Crystal; Symmetry; System; Method; Result
MnAl2O4 spinel; Fd-3m; on the lattice of MnFe2O4; PBEsol; "mean distance to the nearest neighbour 1.924 Å; mean distance from the Al site to its 6 nearest neighbours 1.915 Å"
AlInCu; F-43m; fixed AuInAl cell; PBE; "mean distance to the nearest neighbour 2.757 Å; mean distance from the Cu site to its 8 nearest neighbours 2.757 Å"
W3TaSi8; C2/m; +3% uniaxial deformation along [100], cell otherwise fixed; PBE; "mean distance to the nearest neighbour 2.643 Å; shortest distance from W to its first shell of neighbours 2.626 Å; longest distance from W to its first shell of neighbours 2.740 Å"
Fe2PtNi; Cmmm; -3% uniaxial strain along [001], other dimensions held; PBE; "mean distance to the nearest neighbour 2.567 Å; shortest distance from Ni to its first shell of neighbours 2.567 Å; longest distance from Ni to its first shell of neighbours 2.603 Å"
ordered Hf0.5Ti0.5Ge; Amm2; [001], [100] shear strain component = +1.5%; PBEsol; "mean distance to the nearest neighbour 2.634 Å; shortest distance from Ti to its first shell of neighbours 2.601 Å; longest distance from Ti to its first shell of neighbours 3.103 Å"
Pt4S3Se3Te2; Pm; +4.5% uniaxial deformation along [100], cell otherwise fixed; PBE+D3(BJ); "mean distance to the nearest neighbour 2.494 Å; shortest distance from Te to its first shell of neighbours 2.643 Å; longest distance from Te to its first shell of neighbours 2.680 Å"
ordered Ta0.5Nb0.5C; R-3m; +2.25% uniaxial deformation along [0001], cell otherwise fixed; PBEsol; "mean distance to the nearest neighbour 2.234 Å; shortest distance from Nb to its first shell of neighbours 2.252 Å; longest distance from Nb to its first shell of neighbours 2.252 Å"
TiZrHfN3; I4mm; +2.25% (100) biaxial strain, out-of-plane dimension fixed; PBEsol; "mean distance to the nearest neighbour 2.205 Å; shortest distance from Hf to its first shell of neighbours 2.145 Å; longest distance from Hf to its first shell of neighbours 2.341 Å"
ReMoS3Te; P3m1; -1.5% (0001) biaxial strain, out-of-plane dimension fixed; PBE+D3(BJ); "mean distance to the nearest neighbour 2.446 Å; shortest distance from Re to its first shell of neighbours 2.346 Å; longest distance from Re to its first shell of neighbours 2.346 Å"
antimony(III) oxide; Pccn; +1% (010) biaxial strain, out-of-plane dimension fixed; PBEsol; "mean distance to the nearest neighbour 2.023 Å; shortest distance from Sb to its first shell of neighbours 2.014 Å; longest distance from Sb to its first shell of neighbours 2.060 Å"
TaGe2Sb; P3m1; on the lattice of VGe2Sb; r2SCAN+D3(BJ); "mean distance to the nearest neighbour 2.632 Å; mean distance from the Ta site to its first shell of neighbours 2.710 Å"
CeLaBr6; P-6; +2% uniaxial deformation along [11-20], cell otherwise fixed; PBE; "mean distance to the nearest neighbour 3.078 Å; shortest distance from Br to its first shell of neighbours 3.065 Å; longest distance from Br to its first shell of neighbours 3.751 Å"
Ru2B3; P63/mmc; +2% biaxial strain in the (10-10) plane, other dimensions held; r²SCAN; "mean distance to the nearest neighbour 2.074 Å; shortest distance from B to its first shell of neighbours 1.868 Å; longest distance from B to its first shell of neighbours 2.229 Å"
Sb2OTe2; -; free-standing 2D crystal, strained +0.75% along both in-plane axes; PBE; "mean distance to the nearest neighbour 2.499 Å; height between the outermost atoms 4.089 Å; shortest distance from Te to its first shell of neighbours 2.787 Å; longest distance from Te to its first shell of neighbours 3.084 Å"
orthorhombic nickel monosilicide; Pnma; +2.4% uniaxial deformation along [001], cell otherwise fixed; PBE; "mean distance to the nearest neighbour 2.299 Å; shortest distance from Ni to its first shell of neighbours 2.299 Å; longest distance from Ni to its first shell of neighbours 2.763 Å"
AlW3C2; P6_3/mmc; fixed Ta3AlC2 cell; PBE; "mean distance to the nearest neighbour 2.283 Å; mean distance from the W site to its first shell of neighbours 2.177 Å"